Calculated properties

[r²SCAN on HSE06 geometries] monoclinic HfO2 in P21/c, Mg on Hf's site next to a vacancy of O, charge +1, spin 1/2, on the O site with 3 Hf at a mean 2.08 Å, about C1 symmetry, nucleus: O with 2 Hf at 2.00 to 2.10 Å and 1 Mg at 2.11 Å, 2.57 Å from the atom with the most spin (remark: this charge is never the stable one; in a test radical the isotropic part was over 25% off the all-electron value): ¹⁷O hyperfine coupling (Axx + Ayy + Azz)/3 = -24.1 MHz, anisotropic ¹⁷O hyperfine coupling constant b (A∥ = a + 2b) = -17.6 MHz